When the gas-phase reaction IrCp(CO)(NCMe) → IrCp(NCMe) + CO (NCMe: acetonitrile) is calculated with PBE0-D3(BJ), the Ir-C distance to the leaving ligand in the reactant is 1.819 Å, the total Wiberg-Mayer bond order to the leaving ligand is 1.28, the relaxed force constant of the bond that breaks is 468 N/m, the Bader charge on the leaving ligand in the reactant is -0.27 e and the electronic dissociation energy to unrelaxed fragments is 322 kJ/mol.

When the gas-phase reaction Ir(iPr-amd)(CO)2 → Ir(iPr-amd)(CO) + CO (iPr-amd: N,N'-diisopropylacetamidinato) is calculated with PBE0-D3(BJ), the Ir-C distance to the leaving ligand in the reactant is 1.840 Å, the total Wiberg-Mayer bond order to the leaving ligand is 1.14, the relaxed force constant of the bond that breaks is 437 N/m, the Bader charge on the leaving ligand in the reactant is -0.18 e and the electronic dissociation energy to unrelaxed fragments is 328 kJ/mol.